NdUH2Br4 (P-6m2) by r²SCAN+rVV10 => valence-band hole effective mass within the ab plane 8.3 m_e
MnFe2CuN (P4/mmm) by DFT (r2SCAN) => small-sphere absorption in water over the 400–700 nm range 15 μm²/μm³, small-sphere absorption in water over the 700–1350 nm range 6.3 μm²/μm³
Pt2AuAl (P4/mmm) by DFT (r2SCAN) => bare Drude plasma energy 2.63 eV, smallest principal value of unscreened ħω_p 2.51 eV, energy of the lowest-lying plasmon 16.68 eV, quasi-static Q_LSPR (−ε_1/ε_2) at 633 nm 0.24, total solar absorptance of an opaque surface 39 %, visible transmittance T_vis at a film thickness of 10 nm 16 %
C16H16ClNO2S (P-1) by r²SCAN+rVV10 => effective mass of holes at 4° to the c-axis 11 m_e